Calculated properties

formula; space group; system; functional; calculated energy band gap [eV]
GeSi2O6; C2, no. 5; at the lattice parameters of TiSi2O6; LDA; 4.23